{"compound": "epsilon1-tricopper germanide", "system": "ε_biax = +1.5% in the (001) plane, all other strains zero", "method": "MS0", "electronic density of states near the Fermi level (within about 0.2 eV) [states/eV per atom]": 0.269}
{"compound": "TiCoSi", "space_group": "P4/nmm", "method": "DFT (LDA)", "electronic density of states near the Fermi level (within about 0.2 eV) [states/eV per atom]": 0.814, "G_Hill [GPa]": 100.2, "VRH Young's modulus [GPa]": 256.6, "C11 [GPa]": 287.0, "C12 [GPa]": 166.4, "C13 [GPa]": 117.8}
{"compound": "orthorhombic Cd₂Al", "space_group": "Cmmm", "method": "HISS", "electronic density of states near the Fermi level (within about 0.2 eV) [states/eV per atom]": 0.281}
{"compound": "trigonal In₂Ga₂NSb₃", "space_group": "P3m1", "system": "+3.6% shear deformation between [112̄0] and [0001]", "method": "MVS", "electronic density of states near the Fermi level (within about 0.2 eV) [states/eV per atom]": 0.107}
{"compound": "CaIr2O6", "space_group": "P-31m", "method": "DFT (r2SCAN)", "electronic density of states near the Fermi level (within about 0.2 eV) [states/eV per atom]": 0.514, "electron spin polarization in an energy window around E_F [%]": -87.69, "max. atomic spin moment m_s [μ_B]": 1.094}
{"compound": "hexagonal divanadium nitride", "method": "BLYP", "electronic density of states near the Fermi level (within about 0.2 eV) [states/eV per atom]": 0.566}
{"compound": "Ti5S4", "space_group": "I4/m", "method": "r2SCAN+rVV10", "electronic density of states near the Fermi level (within about 0.2 eV) [states/eV per atom]": 0.759}
{"compound": "TaPt2Ag", "space_group": "I4/mmm", "method": "AM05", "electronic density of states near the Fermi level (within about 0.2 eV) [states/eV per atom]": 0.481, "mean Fermi speed [10⁵ m/s]": 3.046}
{"compound": "tetragonal NbRh₂Al", "space_group": "P4/mmm", "method": "DFT (r2SCAN)", "electronic density of states near the Fermi level (within about 0.2 eV) [states/eV per atom]": 0.509, "mean Fermi speed [10⁵ m/s]": 6.022}
{"compound": "tetragonal NiB (nickel monoboride)", "space_group": "I4₁/amd", "method": "hybrid DFT (HSE06)", "electronic density of states near the Fermi level (within about 0.2 eV) [states/eV per atom]": 0.415}
{"compound": "TaPd2Al", "space_group": "P4/mmm", "system": "+2% biaxial strain in the (001) plane", "method": "MS0", "electronic density of states near the Fermi level (within about 0.2 eV) [states/eV per atom]": 0.602, "mean Fermi speed [10⁵ m/s]": 5.401, "E(ε) − E(0) [meV atom⁻¹]": 6.732, "average in-plane stress (tensile positive) [GPa]": 3.491}
{"compound": "orthorhombic Hf₂PtPd", "space_group": "Amm2", "method": "hybrid DFT (HSE06)", "electronic density of states near the Fermi level (within about 0.2 eV) [states/eV per atom]": 0.441, "mean Fermi speed [10⁵ m/s]": 4.098}